V_O with added Cl near the a-Al$_2$O$_3$/a-InGaZnO$_4$ interface, in the amorphous InGaZnO$_4$, 6.4 Å away from interface 1
functional: r2SCAN
remark: one site in one model; shallow levels aren't counted; includes a wider rearrangement of the stack
stable charge with the Fermi level at the VBM of amorphous InGaZnO4: 2 e
stable charge with the Fermi level at the CBM of amorphous InGaZnO4: 1 e

CH$_3$C(CH$_2$)OH adsorbate on Ni(111)
functional: optB88-vdW//rev-vdW-DF2
remark: the same calculation in rev-vdW-DF2 missed its lab check on binding energies
harmonic free energy of adsorption at 10 Pa (200 °C): 0.21 eV
harmonic free energy of adsorption at 10 Pa (300 °C): 0.48 eV
harmonic free energy of adsorption at 10 Pa (400 °C): 0.75 eV